Calculated properties

* Si3Ge (P-4m2) with Sb on 1.04% of the Si sites (3.8×10²⁰ cm⁻³), ordered alloy, periodic array of neutral dopants, site beside 2 Si and 2 Ge, at the undoped r2SCAN lattice, site symmetry mm2, no spin-orbit coupling: DFT (r2SCAN) (remark: not checked against measurements; another form is close in energy, and other methods may prefer it) doped-to-undoped band velocity ratio at the Fermi surface, corrected for supercell band folding 1, fraction of spectral weight remaining in the unfolded band at the Fermi surface (FS) 99 %, Sb character of the band at the Fermi surface 2.5 %, fraction of the band on the replaced host atom prior to doping, at the Fermi surface 0.7 %
* the reaction Rh(CH2CHCH2)(CO)2* → Rh(CH2CHCH2)(CO)* + CO* on Si-terminated MnP-type RhSi(011) (axes b < a < c) precovered with 3.8 N(CH3)2 per nm², 1.58 nm² cell: RPBE//rev-vdW-DF2 (remark: the clean surface's value is doubtful) E_TS(covered) − E_TS(clean), both relative to the gas phase 2.35 eV
* C_Te–V_Te complex with the vacancy across the layer in free-standing monolayer 2H-MoTe2: hybrid DFT (HSE06) (remark: may be a broken-symmetry spin state; such sites, shapes and spins missed their lab check) net spin polarization N_↑ − N_↓ in the -1 charge state 1 μ_B, net spin polarization N_↑ − N_↓ in the -2 charge state 2 μ_B
* ordered Ga0.5Al0.5Sb [P-4m2], ruthenium on the gallium site (RuGa), atomically ordered alloy: hybrid DFT (HSE06) d_NN(Ru–Sb) at q = +1 2.54 Å, magnitude of the Ru displacement from its lattice site for defect charge +1 0.07 Å, d_NN(Ru–Sb) at q = 0 2.56 Å, magnitude of the Ru displacement from its lattice site for defect charge 0 0.08 Å, d_NN(Ru–Sb) at q = -1 2.57 Å, magnitude of the Ru displacement from its lattice site for defect charge -1 0.03 Å
* H2O* dissociation to OH* + H* on O/Rh(211) with 7.5 O atoms/nm², supercell area of 1.07 nm²: harmonic transition-state theory on rev-vdW-DF2 (remark: this method missed its lab check on clean surfaces' barriers) log10(k_f/s⁻¹) at 200 °C 1.5, log10(k_f/s⁻¹) at 300 °C 3.3, log10(k_f/s⁻¹) at 400 °C 4.7, log10 of the site-normalized backward rate constant in s⁻¹ at unit coverages, 300 °C 4.7, log₁₀ of the reaction probability per gas-surface collision at 300 °C, without blocking by the layer -7.6
* amorphous In-Ga-Zn oxide (In:Ga:Zn = 1:4:1), Ga atom (bonded to 6 O; 2.85 Å from the defect) at interstitial H (charge +1; as a hydroxyl; nearest metals Zn at 2.5 Å, Ga at 2.6 Å, In at 2.6 Å, Ga at 2.8 Å and Ga at 2.8 Å): HSE06 on r2SCAN geometries (remark: such values missed their lab check; a learned potential made the glass; includes a lasting rearrangement of the glass) C_Q(⁷¹Ga) 17.0 MHz
* wurtzite OZn [P63mc], vanadium on the zinc site, spin magnetic moments of 0 and 1 μB in charge states +3 and +2, respectively: hybrid DFT (HSE06) configuration-coordinate difference ΔQ between the q = +3 and q = +2 equilibrium geometries 2.25 amu^½ Å, maximum atomic displacement between charge states +3 and +2 0.10 Å
* cubic BN, carbon–carbon defect pair (CB–CB), charge 0, atom: C with 3 N at 1.47 Å and 1 C at 1.53 Å, part of the defect: r2SCAN ΔSCF (remark: such values missed their lab check) ΔE_B(C 1s) relative to C_N (q = -1) 7.71 eV, initial-state contribution to the C 1s core-level shift relative to substitutional C on the N site in charge state -1 8.13 eV, core-hole screening contribution to the C 1s binding-energy shift with respect to substitutional C_N with charge -1 -0.42 eV
* C [Fd-3m], As on C's site next to interstitial H, net spin 0 μB at charge +2 and 1 μB at charge +1: DFT (r2SCAN) (remark: the pair isn't bound at some charges; this method missed its lab check) E(+/2+) - E_VBM 0.09 eV, E_CBM - E(+/2+) 4.27 eV
* missing oxygen atom near the interface of o-HfO2(100) on a-SiO2, 5.0 Å into the amorphous SiO2 from interface 1, total charge 0, reaction: Si-Si + a free H atom → Si• + H-Si, or a bridge of H: r2SCAN+rVV10 (remark: one path at one site in one model; an end point may not be fully relaxed; may include a change elsewhere in the stack; the start is hardly a minimum; not checked against measurements) energy of the initial state relative to the neutral site alone and an isolated H atom -0.14 eV
* NbSi2 [P6222], platinum on the silicon site (PtSi): DFT (r2SCAN) (remark: not checked against measurements) dissolution energy of Pt with elemental bulk Pt and Si as reference states 0.84 eV
* fluorinated m-HfO2(-111) slab with F coverage of 18.3 nm⁻², one impact of a neutral 75 eV Ar atom, 0° off-normal, 0 K slab, initial line of flight 1.14 Å from F (1.0 Å above z = 0) and 1.30 Å from Hf (0.5 Å below), depth z positive into the slab from the outermost host atom: r2SCAN molecular dynamics (remark: one trajectory, not a mean) projectile depth at 22.3 fs -0.31 Å, projectile depth at 23.3 fs -0.19 Å, projectile depth at 102.3 fs 1.43 Å, projectile depth at 356.9 fs 0.93 Å, projectile depth at 578.7 fs -1.52 Å, projectile depth at 806.3 fs -2.91 Å
* MoSi2 [I4/mmm], Re solute, element-rich limits at μ_i = μ_i(pure element) or where a vacancy formation energy reaches zero, other compounds neglected: RPBE on r2SCAN geometries (remark: the same calculation in r2SCAN missed its lab check; may not be converged with the cell's size; this route is in doubt) equilibrium activation energy Q for diffusion via Mo vacancies in the Mo-rich limit, measured from its lowest-energy site 9.42 eV, Si-rich equilibrium activation enthalpy of diffusion via V_Mo, with its most stable site as the zero of energy 8.04 eV
* clean (10-10) surface of AlN, Si atom (bonded to H and 3 Cl, and to N of the surface) of intact adsorbed SiHCl3, surface concentration Γ = 1.08 nm⁻²: r2SCAN ΔSCF on r2SCAN+rVV10 geometries (remark: its lab check passed, but had no case like this; partly dissociated, with a bond stretched by over 18%; at best metastable, as a reacted form is lower) E_B(Si 2p3/2) (adsorbate-free surface E_vac = 0, calibrated to one experimental line) 107.97 eV
* In2O3 with an amorphous structure, In atom (bonded to 5 O; to 4 O without the defect; 3.52 Å from the defect) at interstitial H (charge -1; as a hydroxyl; nearest metals In at 2.6 Å, In at 2.7 Å, In at 2.8 Å, In at 3.5 Å and In at 3.6 Å): HSE06 on r2SCAN geometries (remark: such values missed their lab check, which had only other elements; a learned potential made the glass; the structure isn't a minimum in HSE06; it may ionize in a larger cell; metals trap two of the electrons, and in HSE06 such forms are almost never as stable as charge +1; includes a lasting rearrangement of the glass; the sign means little, as η is near 1) indium-115 quadrupolar coupling C_Q 236 MHz
* amorphous In-Ga oxide (In:Ga = 1:2), Ga atom (neighbours O at 1.83, 1.83 and 1.84 Å; H at 1.68 Å; nearest metal Ga at 3.00 Å; 1.68 Å from the defect) at an O vacancy holding two H (charge +2; as one H on metal and a hydroxyl; the missing O was bonded to 3 Ga; nearest metals Ga at 2.0 Å, Ga at 2.1 Å, Ga at 2.3 Å, Ga at 2.8 Å and Ga at 3.1 Å): r2SCAN ΔSCF (remark: not checked against measurements; a learned potential made the glass; without the cell's charged background, about 0.2 eV higher per unit of positive charge) Ga 2p BE shift vs. mean Ga BE of the defect-free film 0.33 eV
* cleavage of Si3H8* into SiH3SiHSiH3* + H* on a Mo3Si(110) slab terminated by Si and pre-covered by 3.7 PF3 per nm², supercell area of 1.35 nm²: rev-vdW-DF2 (remark: not checked against measurements; the layer rearranges into a higher form than its reference, and a lower one may exist) ΔE_r (each adsorbed species calculated separately) -0.11 eV
* clean β-Si3N4 (0001) surface after reconstruction, one impact of a neutral 25 eV N atom, impinging along the normal, 0.1 Å from the highest Si atom, its line 0.10 Å from an Si 0.6 Å down from the top and 1.66 Å from an N at the top, 0 K slab, depth counted downward from the host's highest atom, negative above it: r2SCAN molecular dynamics (remark: one trajectory, not a mean) instantaneous slab kinetic energy (t = 0.5 fs) 0.00 eV, instantaneous slab kinetic energy (t = 3.9 fs) 0.00 eV, instantaneous slab kinetic energy (t = 7.3 fs) 0.00 eV, instantaneous slab kinetic energy (t = 10.7 fs) 0.04 eV, instantaneous slab kinetic energy (t = 14.2 fs) 3.84 eV, instantaneous slab kinetic energy (t = 17.6 fs) 17.09 eV
* gas-phase abstraction W((CH3)3CN)2(N(CH3)2)2 + OH → W((CH3)3CN)2(CH3NCH2)(N(CH3)2) + H2O: collision theory for hard spheres 5 Å across (remark: not checked against measurements; no saddle was found, and the real rate may be far lower) base-10 logarithm of an upper limit to the limiting high-pressure rate constant k_∞ in cm³ molecule⁻¹ s⁻¹ at 100 °C -9.3, base-10 logarithm of an upper limit to the limiting high-pressure rate constant k_∞ in cm³ molecule⁻¹ s⁻¹ at 200 °C -9.2, base-10 logarithm of an upper limit to the limiting high-pressure rate constant k_∞ in cm³ molecule⁻¹ s⁻¹ at 300 °C -9.2, base-10 logarithm of an upper limit to the limiting high-pressure rate constant k_∞ in cm³ molecule⁻¹ s⁻¹ at 400 °C -9.1
* wurtzite-type Al0.86Sc0.14N(0001) capacitor with Ta-terminated TaN(111) electrodes at zero bias, film thickness: 8 cation planes, alloy order: zigzag minority-cation chains, electrodes: rock-salt TaN strained to the film, interfaces: abrupt, single domain, plane order: tail to head of P: r2SCAN+rVV10 (remark: not checked against measurements; an electrode reconstructed) LDOS at E_F (cation plane 1) 0.016 per eV per cation, LDOS at E_F (cation plane 2) 0.0012 per eV per cation, LDOS at E_F (cation plane 3) 0.00014 per eV per cation, LDOS at E_F (cation plane 4) 1.8e-05 per eV per cation, LDOS at E_F (cation plane 5) 2e-05 per eV per cation, LDOS at E_F (cation plane 6) 0.00015 per eV per cation
* clean Mo(110) surface, Al atom (in C3H11AlN; bonded to 2 H and N, and to 3 Mo of the surface) of reacted AlH3(NMe3) (split into C3H11AlN (on Mo) and H (on Mo)), surface concentration Γ = 0.89 nm⁻²: RPBE ΔSCF on r2SCAN+rVV10 geometries (remark: not checked against measurements; other products may be lower) core-level Al 2p3/2 binding-energy shift (relative to Al bonded to 3 H and N in gaseous AlH3(NMe3), after adding the adsorbate-free surface's work function) -1.01 eV
* amorphous In-Ga-O with In:Ga = 1:5, Ga atom (neighbours O at 1.86, 1.89 and 1.92 Å; H at 1.56 Å; nearest metal In at 3.12 Å; 1.56 Å from the defect) at an O vacancy holding one H (charge +1; as H on metal; the missing O was bonded to 1 In and 2 Ga; nearest metals Ga at 1.8 Å, In at 2.3 Å, Ga at 3.0 Å, Ga at 3.6 Å and Ga at 3.7 Å): LAK on r2SCAN geometries (remark: such values missed their lab check; a learned potential made the glass; includes a lasting rearrangement of the glass) C_Q(⁷¹Ga) -25.2 MHz, electric-field-gradient (EFG) asymmetry η 0.78
* (2×1) Si(100) with F on every dimer atom, one each, etch step (*Si)2(*SiF)SiF + F(g) → (*Si)2SiF2 + *SiF• (F• breaking the Si-Si dimer bond; biaxially strained by +2%), 1.23 nm² supercell: r2SCAN+rVV10 (remark: not checked against measurements) reaction energy with the separated reactants as the zero of energy -4.12 eV
* slab model of the tetragonal Hf0.5Zr0.5O2 (101) surface (P42/nmc, free-standing, 6 cation layers), indexed on a 3.6 × 3.6 × 5.2 Å cell, Hf and Zr in alternate planes, with 2 H2O taken up on each face, doped with 1 Ge for Hf per 45 Å² cell, dopants in the second cation layer at the face with the higher vacuum level before doping: LDA on r2SCAN+rVV10 geometries (remark: not checked against measurements; sensitive to the arrangement of H) change with doping in E_vac(high) − E_vac(low), with high and low denoting the faces as ranked before doping -0.04 eV
* outward migration of phosphorus at the Al/Sc-terminated (111) surface of Al3Sc, 1.1 at./nm² of P, subsurface-to-surface migration between the most stable sites, starting depth up to 2.15 Å: RPBE on rescaled rev-vdW-DF2 geometries (remark: not checked against measurements; a host atom moved far off its site; metastable, as a structure with a displaced host atom lies over 1 eV lower; the saddle leads to a state with a displaced host atom) overall ΔE‡ (no ZPE correction) 0.12 eV
* gaseous GaMe2(OMe), name: methoxodimethylgallium: binary-encounter-Bethe (BEB) theory on G0W0 levels//ωB97X-D3(BJ) (remark: this method missed its lab check) peak total electron-impact ionisation cross-section 14.5 Å²
* Al-doped cubic ZnS (F-43m) with 6.25% of the Zn sites substituted (1.6×10²¹ cm⁻³), periodic dopants in the neutral charge state, lattice vectors of the r2SCAN-relaxed undoped host, spin-orbit effects omitted: LAK on r2SCAN geometries (remark: not checked against measurements) dopant scattering strength for electrons 1.21 eV from the band edge at scattering vector 1.17 Å⁻¹, as rms matrix element times cell volume 3 eV Å³
* elementary step Al(N(CH3)2)3F(ads) → Al(N(CH3)2)2F(ads) + N(CH3)2(ads) on ZrAl3(110) (D0₂₃ structure, Al termination): harmonic transition-state theory on RPBE//rev-vdW-DF2 log10(k_f/s⁻¹) at 200 °C 10.2, log10(k_f/s⁻¹) at 300 °C 10.7, log10(k_f/s⁻¹) at 400 °C 11.1, log10 of the site-normalized backward rate constant in s⁻¹ at unit coverages, 300 °C -3.2
* SiH2Cl2/TiC(100), clean surface, coverage 0.82 per nm², reacted: split into SiH2Cl (on C and Ti) and Cl (on Ti), 1 Si-Cl bond opened: vdW-DF2 (remark: the same calculation in r2SCAN+rVV10 missed its lab check; other products may be lower) reactive adsorption energy from the gas (negative if exothermic) -0.97 eV
* hexagonal La2O3 [P-3m1], zirconium on the lanthanum site (ZrLa), charge 0, spin 1/2, about Cs symmetry, nucleus: La with 7 O at 2.34 to 2.77 Å, 6.4 Å from the atom with the most spin, mean of 2 alike: hybrid DFT (HSE06) (remark: this charge is never the stable one) atomic spin population (Voronoi partitioning) 0.003 electrons, d-orbital spin population in the atom's PAW sphere 0.002 electrons, f-orbital spin population in the atom's PAW sphere 0.001 electrons
* amorphous phase of In-Ga-Zn-O with 3:2:1 cation stoichiometry, O atom (bonded to 2 In and 1 Ga; 2.88 Å from the defect) at an O vacancy holding one H (charge -1; as H on metal; the missing O was bonded to 1 In, 1 Ga and 1 Zn; nearest metals Zn at 1.9 Å, Ga at 1.9 Å, In at 2.2 Å, Ga at 3.2 Å and In at 3.7 Å): DFT (r2SCAN) (remark: not checked against measurements; a learned potential made the glass; metals trap two of the electrons, and in HSE06 such forms are almost never as stable as charge +1; without the cell's charged background, about 0.2 eV higher per unit of positive charge; with the core hole its sign may differ) initial-state O 1s core-level shift (CLS) from the mean O binding energy in the defect-free film -0.11 eV, O 1s binding energy shift in the initial-state approximation, relative to the same atom without the defect -0.07 eV
* clean Ru(0001) surface, band of the rock of CH3 bonded to C (the highest in wavenumber of 4 such; one mode per cell) at the reacting site after the step AlMe2(OiPr) → AlMe(OiPr)* + Me*, 1.0 nm² surface cell: rev-vdW-DF2 (remark: not checked against measurements; the product may have lower forms) integrated IR absorption intensity per cell, polarised along the surface normal 1.3 km/mol